Simulation summary

Calculations on the band of the N-H stretch of weakly hydrogen-bonded NH bonded to two Si (one mode per cell) at the reacting site after the step N-H* + SiCl4 → N-SiCl3* + HCl on β-Si3N4(0001) with 6.0 NH2 and 6.0 NH per nm² (1.5 nm² cell) with r2SCAN+rVV10 (remark: such values missed their lab check in r2SCAN+rVV10; the product may have lower forms) yield a ν̃_harm of 3480 cm^-1 and a harmonic wavenumber ν̃ of the deuterated analogue (D instead of H) of 2541 cm^-1.

Calculations on gaseous PdF2 (name: palladium difluoride) with binary-encounter-Bethe (BEB) theory on G0W0 levels//ωB97X-D3(BJ) (remark: not checked against measurements; a ground state's spin is unsure) yield a total electron-impact ionization cross section at 100 eV of 7.77 Å², a total electron-impact ionization cross section at 200 eV of 6.98 Å², a total electron-impact ionization cross section at 500 eV of 4.56 Å² and a total electron-impact ionization cross section at 1000 eV of 2.89 Å².

With r2SCAN ΔSCF on HSE06 geometries, we obtain for an N atom (bonded to 1 H at 1.01 Å and 3 Ga at 1.95 to 1.97 Å; bonded to the added H; 1.2 Å into the GaN from the interface at the Ga face (0001) of GaN) at interstitial H (charge +1; 2.2 Å into the GaN from the interface at the Ga face (0001) of GaN) in a stack of Al2O3/GaN(0001) stack (remark: atoms' shifts narrowly missed their lab check; one small model of the interface; the glass has partly ordered) a ΔE_B(N 1s) relative to the same atom in the defect-free system of 1.29 eV.

With RPBE//r2SCAN+rVV10, we obtain for the reaction Zn(CH3CN)* + 2 F* → Zn vacancy + ZnF2(CH3CN)(g) at a top Zn atom (originally bonded to 5 F) on ZnF2(110) (1.65 nm² cell) (remark: not checked against measurements) an energy cost of releasing the etch product from the surface into the gas phase of 1.95 eV.

With DFT-HSE06, we obtain for an O vacancy with added S near the interface of amorphous HfO2 on amorphous InGaZnO4 (0.8 Å into the amorphous InGaZnO4 from interface 1) (remark: one site in one model; the passivant doesn't stay bonded at the defect) a net spin moment of the cell at charge +5 of 1 μB, a distance from the S atom to its nearest bonded neighbor, O, in the +5 charge state of 1.518 Å, an atomic charge of S in the intrinsic atomic orbital basis, charge state +5 of 1.24 e and a maximum on-site spin moment from Hirshfeld partitioning, on S, charge state +5 of 0.52 μB.

With DFT-r2SCAN, we obtain for an In atom (neighbours O at 2.07, 2.12, 2.17, 2.18 and 2.20 Å; nearest metal In at 3.29 Å; 6.44 Å from the defect) at an O vacancy holding one H (charge 0; as H on metal; the missing O was bonded to 2 In and 1 Zn; nearest metals In at 2.0 Å, Zn at 2.1 Å, In at 2.6 Å, Ga at 3.2 Å and Ga at 3.3 Å) in a-InGaZnO4 (cooling rate 270 K/ps) (remark: not checked against measurements; a learned potential made the glass; it may ionize in a larger cell; this method's Ga and In couplings were 30 to 70% too small in two measured radicals; the isotropic part lacks core polarization; this form is never the stable one in HSE06) a ¹¹⁵In isotropic hyperfine coupling constant of 266 MHz, a smallest-magnitude eigenvalue of the In-115 hyperfine matrix of 263 MHz, a second-strongest principal hyperfine coupling to the indium-115 nucleus of 263 MHz and a principal value of A(¹¹⁵In) with the largest magnitude of 271 MHz.

With PBEsol ΔSCF on r2SCAN+rVV10 geometries, we obtain for a C atom (in C5H16NSi2; bonded to 3 H and Si; one of 5 alike) of reacted SiMe3(NHSiMe3) (split into C5H16NSi2 (on Al and N) and CH3 (on Al)) on bare AlN(10-10) (coverage 0.59 per nm²) (remark: its lab check passed, but had no case like this; other products may be lower) a C 1s BE (vs. E_vac of the adsorbate-free surface, one-point calibration to experiment) of 289.17 eV.

Calculations on tantalum substituting for gallium in cubic GaAs (charge +1, 1 unpaired electron) with DFT-r2SCAN (remark: the force constants are rough; sensitive to a small gap between the defect's levels) yield a spring constant along the Ta–As axis for each of the 4 nearest As atoms of 9.5 eV/Å².

With DFT-r2SCAN, we obtain for an In atom (neighbours O at 2.10, 2.11, 2.14, 2.16 and 2.25 Å; nearest metal In at 3.23 Å; 2.61 Å from the defect) at interstitial H (charge +1; as a hydroxyl; nearest metals In at 2.6 Å, In at 2.7 Å, In at 2.7 Å, In at 2.9 Å and In at 2.9 Å) in a-In2O3 (remark: such values missed their lab check, which had only other elements; a learned potential made the glass) a ¹¹⁵In quadrupolar coupling constant C_Q of -202 MHz and an asymmetry parameter η of the electric field gradient tensor of 0.80.

Calculations on a surface N atom (bonded to 4 Ta, and to Al of the adsorbate; 0.2 Å above the adsorbate-free surface's top heavy atom) beside intact adsorbed AlEt3 on uncovered, distorted (100) face of TaN in its cubic phase (coverage 0.65 per nm²) with RPBE ΔSCF on r2SCAN+rVV10 geometries (remark: its lab check passed, but had no case like this; the thin slab distorts; the surface is metastable, as it has a lower form; the slab is probably too thin, so it may be 0.4 eV off) yield an E_B(N 1s) (E_F = 0, calibrated to one experimental line) of 397.78 eV and a N 1s binding energy shift relative to the substrate peak of -0.67 eV.

Calculations on erbium-doped Hf0.5Zr0.5O2 in the polar Pca2_1 phase, Er on 6.25% of cation sites with compensating V_O on 1.56% of O sites ((001) film at -2% biaxial strain, one quasi-random Hf15Zr15Er2O63 cell, lowest unconstrained path found for polarization reversal in 32 formula units) with DFT-PBEsol (remark: not checked against measurements; the path passes a structure below both polar states) yield a ferroelectric switching energy barrier of 27.3 meV per formula unit.

With DFT-PBEsol, we obtain for randomly placed Al atoms on La sites in Al2La (space group Fd-3m) (5.9 per 100 lattice sites, or 18% of the La sites) a ρ of 4.51 g/cm³ and a volumetric strain with respect to the ideal crystal with an equal number of sites (error bar of at least 0.5 percentage points) of -2.5 %.